First-principles data

Task: estimate the rev-vdW-DF2 result for HCO adsorbed on CO-precovered Ru(10-15) with 8.9 CO per nm² (periodic surface cell of 1.35 square nanometres) (remark: the layer rearranges into a higher form than its reference, and a lower one may exist; the search may have missed a lower arrangement of the layer).
Answer: shortest C-Ru distance (adsorbate C, surface Ru) 2.08 Å, shortest H-Ru distance (adsorbate H, surface Ru) 1.89 Å, shortest O-Ru distance (adsorbate O, surface Ru) 2.16 Å, length of the C–H bond in the adsorbed state 1.19 Å and length of the C–O bond in the adsorbed state 1.35 Å